- Sr2Fe2MnCoSi4 (C222): PBEsol+DMFT maximum long-time d-shell magnetic moment in the paramagnetic phase 1.425 μB, largest instantaneous d-shell moment m_inst 2.341 μB, quasiparticle mass renormalization 2.031
- LuNi2Si2 (I4/mmm), +2% [100] uniaxial strain: PBEsol+DMFT maximum long-time d-shell magnetic moment in the paramagnetic phase 0.062 μB, largest instantaneous d-shell moment m_inst 0.981 μB, quasiparticle mass renormalization 1.161
- MnSi4 (Im-3m), on the lattice of MnGe4: PBEsol+DMFT maximum long-time d-shell magnetic moment in the paramagnetic phase 1.502 μB, largest instantaneous d-shell moment m_inst 2.320 μB, quasiparticle mass renormalization 2.926
- VWMoRu (F-43m): PBEsol+DMFT maximum long-time d-shell magnetic moment in the paramagnetic phase 0.272 μB, largest instantaneous d-shell moment m_inst 1.871 μB, quasiparticle mass renormalization 1.194